DFT (r2SCAN) gives orthorhombic C₄Cr₅N(1 0 2) [Amm2, No. 38] (spin-restricted) a specific surface energy of 3.58 J m-2. r²SCAN+U predicts that orthorhombic O₉Ta₂V₄ [Pbcn, No. 60] has a compression modulus of 168 GPa. DFT (r2SCAN) predicts that TaW2TcS8 [Cmcm] has a theoretical Kane energy at the minimum direct band gap of 0.14 eV. Boltzmann equation in r²SCAN gives TlLa2VMo2O12 [P-1] a wave-like tunneling fraction of the lattice thermal conductivity at room temperature from the Boltzmann transport equation with r2SCAN of 52.29 %, a max/min LTC anisotropy at room temperature (DFT-r2SCAN + BTE) of 1.66, a lowest directional κL at room temperature (r2SCAN, phonon BTE) of 0.56 W/mK, a r2SCAN average phonon linewidth-to-frequency ratio at room temperature of 4.6 % and an isotropic average of the lattice thermal conductivity tensor at room temperature (Boltzmann transport, r2SCAN meta-GGA) of 0.79 W/mK. DFT (PBEsol) predicts that rhombohedral AsGe₂Se [R3̄m, No. 166] has a net magnetization of 0.00 μ_B/atom. hybrid DFT (HSE06) gives trigonal AlBiCdMgTe₂ [P3m1, No. 156] a theoretical minimum direct energy gap of 1.02 eV. r²SCAN+rVV10 gives monoclinic In₃O₆Ta₂ [C2/m, No. 12] an enthalpy of formation of -2.24 eV atom⁻¹. DFT (r2SCAN) predicts that triclinic O₁₂Y₄Zr₃ [P1̄, No. 2] has an enthalpy of formation of -3.85 eV atom⁻¹. hybrid DFT (HSE06) gives hexagonal CuO₈Ta₃ [P6̄2m, No. 189] a theoretical minimum direct energy gap of 2.61 eV. r²SCAN+U gives tetragonal FeO₄Rh₂ [I4₁/amd, No. 141] a mass per unit volume of 6.86 g/cm^3 and a formation energy ΔEcp relative to the most competing phases of 45 meV per atom. DFT (r2SCAN) predicts that monoclinic O₂V [P2₁/c, No. 14] has a max. atomic moment of 0.80 μ_B, a spontaneous magnetization of 0.35 T and a FM stabilisation energy against the most favourable competing order of 16 meV per magnetic atom. hybrid DFT (HSE06) predicts that Co3RhSn3Ge3Te6 [R3] has a theoretical minimum direct energy gap of 0.86 eV.